crystal, symmetry, method, remark, magnetization M [μ_B/atom]
orthorhombic Mg₂AgGa₃, Pmm2, r2SCAN, -, 0.00
La2Mg5Zn12, R-3m, r2SCAN+rVV10, -, 0.00
low-pressure Mg₃BN₃, -, HSE06, -, 0.00
Hf5Al3, P63/mcm, r2SCAN, the magnetic order is undecided, 0.07